Computed values

According to RPBE//r2SCAN+rVV10, the ligand transfer F* + AlH(CH3)2 → H* + AlF(CH3)2, which hands H to a top Si atom (originally bonded to 3 O and 1 F) on α-cristobalite SiO2(101) at a surface fluorine density of 4.9 nm⁻² (1.63 nm² slab cell) (remark: not checked against measurements) has an adsorption energy E_ads prior to reaction, with negative values for exothermic adsorption of 0.09 eV, a reaction energy from the separated reactants to the separated products of -0.60 eV, an energy of reaction from the isolated reactants to the adsorbed products, without desorption of -0.13 eV and a reaction energy of the product desorption step of -0.47 eV.